Simulation summary

crystal; space group; case; method; remark; result
interstitial Ga in amorphous Cu50Zr50; -; inserted into the largest voids, then relaxed, average over sites; RPBE on r2SCAN geometries; "not checked against measurements; a learned potential made the glass"; E_sol (ref. bulk Ga) -0.49 eV
trigonal V2N; P-31m, #162; osmium incorporated on the nitrogen sublattice, most stable of the symmetry-inequivalent sites; PBEsol on r2SCAN geometries; not checked against measurements; heat of solution of osmium (references: bulk Os, N2) 7.53 eV
tetragonal NbAl3; I4/mmm, #139; hafnium incorporated on the niobium sublattice; DFT (r2SCAN); not checked against measurements; dissolution energy of Hf with elemental bulk Hf and Nb as reference states 0.43 eV
tetragonal TiAlN2; I41/amd, #141; rhodium incorporated on the titanium sublattice, alloy with ordered site occupancies; DFT (r2SCAN); not checked against measurements; dissolution energy of Rh with elemental bulk Rh and Ti as reference states 5.03 eV
interstitial Y in amorphous Zr2Al2O7; -; charge q = +3, EF − E_VBM = Eg/2, mean of the per-cell minimum-energy sites; r2SCAN+rVV10 on r2SCAN geometries; "not checked against measurements; a learned potential made the glass"; "E_sol (ref. bulk Y) -4.82 eV; solution energy relative to an isolated Y atom -9.16 eV"
Ni3Si; Pm-3m; Au on Si's site, rich limits set by the pure elements or spontaneous vacancies, ignoring other compounds; DFT (r2SCAN); not checked against measurements; "defect formation energy of dissolved Au, Ni-rich chemical potentials, bulk Au reference 1.37 eV; defect formation energy of dissolved Au, Si-rich chemical potentials, bulk Au reference 3.11 eV"
interstitial Co in amorphous Ta2O5; -; charge q = +1, EF − E_VBM = Eg/2, mean of the per-cell minimum-energy sites; r2SCAN+rVV10 on r2SCAN geometries; "not checked against measurements; a learned potential made the glass"; "E_sol (ref. bulk Co) 0.07 eV; solution energy relative to an isolated Co atom -4.82 eV"
interstitial Ge in amorphous Ta2N; -; inserted into the largest voids, then relaxed, average over sites; DFT (r2SCAN); "not checked against measurements; a learned potential made the glass; the glass settled further at some sites"; E_sol (ref. bulk Ge) -0.30 eV
Ta2C; P-3m1; Cr on Ta's site; DFT (r2SCAN); not checked against measurements; dissolution energy of Cr with elemental bulk Cr and Ta as reference states 1.67 eV
TaN; P-62m; Ga on Ta's site, the lowest of the inequivalent sites; RPBE on r2SCAN geometries; "not checked against measurements; may not be converged with the cell's size"; dissolution energy of Ga with elemental bulk Ga and Ta as reference states 3.06 eV
Al; Fm-3m; K on Al's site; optB86b-vdW on r2SCAN geometries; not checked against measurements; dissolution energy of K, referenced to bulk K 2.61 eV
trigonal Ta2N; P-31m, #162; interstitial germanium atom; optB86b-vdW on r2SCAN geometries; "not checked against measurements; a lower, disordered structure isn't counted; it pushes an atom of N off its site"; dissolution energy of Ge, referenced to bulk Ge 5.14 eV
hexagonal Ti5Si3; P63/mcm, #193; interstitial gallium atom; PBEsol on r2SCAN geometries; "not checked against measurements; it pushes an atom of Si off its site"; dissolution energy of Ga, referenced to bulk Ga 0.38 eV
extra nickel atom in organosilicate glass (SiCOH) with one methyl group per three Si; -; charge q = +1, EF − E_VBM = Eg/2, mean of the per-cell minimum-energy sites; HSE06 on r2SCAN geometries; "not checked against measurements; the glass is a bond-switching model"; solution energy relative to an isolated Ni atom -1.86 eV
cubic WN; Pm-3m, #221; germanium incorporated on the nitrogen sublattice; optB86b-vdW on r2SCAN geometries; not checked against measurements; heat of solution of germanium (references: bulk Ge, N2) 4.94 eV
cubic Cu; Fm-3m, #225; interstitial bromine atom, energetically most favorable site, gaseous Br2 as the Br reservoir; PBEsol on rescaled r2SCAN geometries; "not checked against measurements; the small cell strains the interstitial, raising its energy"; "E_sol (no ZPE) 5.37 eV; impurity solution energy after r2SCAN zero-point correction 5.40 eV"
cubic NbC; Fm-3m, #225; vanadium incorporated on the niobium sublattice; DFT (r2SCAN); not checked against measurements; dissolution energy of V with elemental bulk V and Nb as reference states 0.56 eV
cubic RuTi; Pm-3m, #221; calcium incorporated on the titanium sublattice; optB86b-vdW on r2SCAN geometries; "not checked against measurements; may not be converged with the cell's size"; dissolution energy of Ca with elemental bulk Ca and Ti as reference states 2.57 eV
tetragonal Ti2CN; I41/amd, #141; one B atom captured by the Ti monovacancy, B next to 1 N and 2 C, including the vacancy's formation, B taken from α-rhombohedral B, removed Ti referred to the pure element; RPBE on rescaled r2SCAN geometries; not checked against measurements; E_sol (no ZPE) 4.55 eV
interstitial La in amorphous Ni55W45; -; inserted into the largest voids, then relaxed, average over sites; PBEsol on r2SCAN geometries; "not checked against measurements; a learned potential made the glass"; "E_sol (ref. bulk La) 1.89 eV; solution energy at the easiest hop's saddle against bulk La 4.36 eV"
hexagonal NbB2; P6/mmm, #191; interstitial tungsten atom; DFT (r2SCAN); "not checked against measurements; the ideal crystal is unstable in this method; it pushes an atom of B off its site"; dissolution energy of W, referenced to bulk W 10.42 eV
a-Na2Si2O5; -; one H2 molecule, at the minimum-energy site of one simulation cell, centre 2.38 Å from the closest atom of the guest-free glass, closest contact H···O = 2.15 Å; rev-vdW-DF2 on r2SCAN+rVV10 geometries; "not checked against measurements; a learned potential made the glass"; energy of solution from the gas phase (negative if energetically favourable) -0.08 eV
Sb interstitial in a-SiBCN with 8% H; -; charge state q = 0, lowest-energy site per supercell, averaged over supercells; DFT (r2SCAN); "not checked against measurements; the glass is a bond-switching model; the guest binds to a flaw of the glass in some cells; the glass settled further in some cells; an electronic state is unsure"; "E_sol (ref. bulk Sb) 1.10 eV; solution energy relative to an isolated Sb atom -1.44 eV"
cubic ZrN; Fm-3m, #225; interstitial phosphorus atom, kick-out geometry (lowest energy), P in the N site with the ejected N nearby, 1 N neighbours of P, host N moved off lattice positions, P source PH3, by-product H2; DFT (r2SCAN); not checked against measurements; "E_sol (no ZPE) 5.71 eV; ZPE-corrected solution energy 5.56 eV"
hexagonal Ti2AlC; P63/mmc, #194; lanthanum incorporated on the titanium sublattice; RPBE on r2SCAN geometries; not checked against measurements; dissolution energy of La with elemental bulk La and Ti as reference states 2.81 eV
orthorhombic NiSi; Pnma, #62; interstitial oxygen atom, energetically most favorable site, O supplied by H2O precursor, H2 given off; r2SCAN+rVV10 on rescaled r2SCAN geometries; not checked against measurements; "E_sol (no ZPE) 2.43 eV; impurity solution energy after r2SCAN zero-point correction 2.22 eV"
tetragonal Ru2Al3; I4/mmm, #139; cobalt incorporated on the aluminum sublattice, most stable of the symmetry-inequivalent sites; RPBE on r2SCAN geometries; not checked against measurements; dissolution energy of Co with elemental bulk Co and Al as reference states 1.80 eV
interstitial La in amorphous GeO2; -; charge q = +2, EF − E_VBM = Eg/2, mean of the per-cell minimum-energy sites; r2SCAN+rVV10 on r2SCAN geometries; "not checked against measurements; a learned potential made the glass; an electronic state is unsure"; "E_sol (ref. bulk La) -5.73 eV; solution energy relative to an isolated La atom -9.95 eV"
an extra Ru atom in amorphous TeO2; -; charge +1, Fermi level at mid-gap, mean over cells' lowest sites; DFT (r2SCAN); "not checked against measurements; a learned potential made the glass"; "E_sol (ref. bulk Ru) 0.93 eV; solution energy relative to an isolated Ru atom -5.34 eV"
a-GeSe2; -; one Kr atom, at the minimum-energy site of one simulation cell, centre 3.57 Å from the closest atom of the guest-free glass, closest contact Kr···Se = 3.72 Å; r2SCAN+rVV10; "not checked against measurements; a learned potential made the glass"; "energy of solution from the gas phase (negative if energetically favourable) -0.25 eV; change in zero-point energy on dissolution 0.01 eV"
orthorhombic ZrSi2; Cmcm, #63; one B atom captured by the Zr monovacancy, B next to 3 Si and 1 Zr, displaced Si neighbours, energy includes creating the vacancy, B2H6 precursor with H2 by-product as B source, removed Zr to pure Zr; PBEsol on rescaled r2SCAN geometries; not checked against measurements; "E_sol (no ZPE) 4.55 eV; impurity solution energy after r2SCAN zero-point correction 4.21 eV"
a-SiOₓ with x = 1.5 and one extra Ti atom; -; charge state q = 0, lowest-energy site per supercell, averaged over supercells; DD-PBE0 on r2SCAN geometries; "not checked against measurements; the glass is a bond-switching model; the glass settled further in some cells"; solution energy relative to an isolated Ti atom -2.24 eV